First-principles data

clean (0001) surface of ruthenium, reaction HfCl4 → HfCl3* + Cl* at a full inhibitor layer of iodoethane (bound by EtI → C2H4* + I* + ½ H2; 2.5 per nm²), lateral cell area 1.57 nm², under 10 Pa of gas; transition-state theory on rev-vdW-DF2//r²SCAN+rVV10 (remark: not checked against measurements; an unconfirmed saddle; the inhibitors move aside, over an unknown barrier; with estimated vibrations); k_B T² d ln k/dT for the reaction from the adsorbed state at 250 °C 0.90 eV; log10 of the forward rate constant from the adsorbed state (s⁻¹) at 250 °C 4.4; log10(k_rev/s⁻¹) at 250 °C 3.3; log10 of the forward turnover frequency in s⁻¹ at 250 °C, neglecting the reverse reaction -6.5
NH2/NH-terminated amorphous Si3N4 (4.3 NH2/nm², 4.3 NH/nm²), reaction [C2H3O2]* + HfCpCl3 → Cl* + [C2H3O2]Hf(C5H5)Cl2 (HfCpCl3 = trichloro(cyclopentadienyl)hafnium) at a full inhibitor layer of acetic acid (bound by AcOH + NH2* → C2H3O2* + NH3; 4.3 per nm²), lateral cell area 1.16 nm², under 10 Pa of gas; transition-state theory on optB88-vdW//r²SCAN+rVV10 (remark: not checked against measurements; from a constrained structure, not a true saddle; its edge-sharing tetrahedra may be unusually reactive; one patch of a glass that a learned potential made; the slab has a lower form; the true top may be higher; with estimated vibrations); k_B T² d ln k/dT for the reaction from the adsorbed state at 250 °C 1.30 eV; log10 of the forward rate constant from the adsorbed state (s⁻¹) at 250 °C 0.6; log10 of the reactive sticking coefficient at 250 °C -10.3
bare W(110), reaction [C2H5S]* + HfCl4 → Cl* + [C2H5S]HfCl3 at a full inhibitor layer of diethyl disulfide (bound by Et2S2 → 2 C2H5S*; 2.7 per nm²), 1.48 nm² cell, gas at 10 Pa; transition-state theory on r²SCAN+rVV10 (remark: not checked against measurements; from a constrained structure, not a true saddle; with estimated vibrations); k_B T² d ln k/dT for the reaction from the adsorbed state at 250 °C 0.64 eV; log₁₀ of the Arrhenius prefactor for the surface reaction starting from the adsorbed state, in s⁻¹, at 250 °C 11.8; log10 of the forward rate constant from the adsorbed state (s⁻¹) at 250 °C 5.6; log10(k_rev/s⁻¹) at 250 °C 7.7; log10 of the reactive sticking coefficient at 250 °C -8.3
amorphous HfO2 film surface with an areal OH density of 6.7/nm², reaction O-H* + Hf(NMe2)4 → O-Hf(NMe2)3* + HNMe2 (Hf(NMe2)4 = tetrakis(dimethylamido)hafnium) at a full inhibitor layer of pivalic acid (bound by tBuCOOH + OH* → C5H9O2* + H2O; 3.3 per nm²), lateral cell area 1.19 nm², under 10 Pa of gas; transition-state theory on optB88-vdW//r²SCAN+rVV10 (remark: not checked against measurements; a surface atom is drawn up, over an unknown barrier; an unconfirmed saddle; one patch of a glass that a learned potential made; with estimated vibrations); k_B T² d ln k/dT for the reaction from the adsorbed state at 250 °C 2.38 eV; log10 of the forward rate constant from the adsorbed state (s⁻¹) at 250 °C -13.0; log10(k_rev/s⁻¹) at 250 °C 7.2; log10 of the reactive sticking coefficient at 250 °C -24.9
TiN(111) covered by a complete O layer continuing the N sublattice, with H on one third of the O atoms, reaction O-H* + HfCp2Cl2 → O-Hf(C5H5)2Cl* + HCl (HfCp2Cl2 = dichlorobis(cyclopentadienyl)hafnium), lateral cell area 0.93 nm², under 10 Pa of gas; transition-state theory on rev-vdW-DF2//r²SCAN+rVV10 (remark: this method missed its lab check on sticking probabilities; a lower path may exist); k_B T² d ln k/dT for the reaction from the adsorbed state at 250 °C 1.42 eV; log10 of the forward rate constant from the adsorbed state (s⁻¹) at 250 °C -2.4; log10(k_rev/s⁻¹) at 250 °C 8.5; log10 of the reactive sticking coefficient at 250 °C -12.3
amorphous SiO2 with 4.1 OH per nm², reaction [C2H3O2]* + Ru(PhEt)(Et-chd) → [C2H3O2]Ru(PhEt)* + Et-chd (Ru(PhEt)(Et-chd) = (1-ethyl-1,4-cyclohexadiene)(ethylbenzene)ruthenium) at a full inhibitor layer of acetic acid (bound by AcOH + OH* → C2H3O2* + H2O; 3.4 per nm²), 1.45 nm² cell, gas at 10 Pa; transition-state theory on r²SCAN+rVV10 (remark: not checked against measurements; from a constrained structure, not a true saddle; one patch of a glass that a learned potential made; the products lie above the transition state; the slab has a lower form; with estimated vibrations); k_B T² d ln k/dT for the reaction from the adsorbed state at 250 °C 2.39 eV; log₁₀ of the Arrhenius prefactor for the surface reaction starting from the adsorbed state, in s⁻¹, at 250 °C 13.0; log10 of the forward rate constant from the adsorbed state (s⁻¹) at 250 °C -10.0; log10 of the reactive sticking coefficient at 250 °C -22.7
amorphous Al2O3 film surface with an areal OH density of 7.2/nm², reaction O-H* + SiMe2(nBu)(NMe2) → O-SiMe2(nBu)* + HNMe2 (SiMe2(nBu)(NMe2) = butyl(dimethylamino)dimethylsilane), lateral cell area 2.22 nm², under 10 Pa of gas; transition-state theory on HSE06-D3(BJ)//r²SCAN+rVV10 (remark: r2SCAN+rVV10 missed its lab check on sticking probabilities; a lower path may exist; one patch of a glass that a learned potential made; the slab has a lower form); k_B T² d ln k/dT for the reaction from the adsorbed state at 250 °C 1.02 eV; log10 of the forward rate constant from the adsorbed state (s⁻¹) at 250 °C 2.4; log10(k_rev/s⁻¹) at 250 °C -3.0; log10 of the reactive sticking coefficient at 250 °C -6.0
clean (111) surface of copper, reaction RuO4 → RuO3* + O* at a full inhibitor layer of acetylacetone (enol) (bound by Hacac → C5H7O2* + ½ H2; 2.7 per nm²), lateral cell area 1.48 nm², under 10 Pa of gas; transition-state theory on rev-vdW-DF2//r²SCAN+rVV10 (remark: not checked against measurements; the inhibitors move aside, over an unknown barrier; with estimated vibrations); k_B T² d ln k/dT for the reaction from the adsorbed state at 250 °C 0.73 eV; log10 of the forward rate constant from the adsorbed state (s⁻¹) at 250 °C 6.1; log10(k_rev/s⁻¹) at 250 °C 11.4; log10 of the forward turnover frequency in s⁻¹ at 250 °C, neglecting the reverse reaction 4.2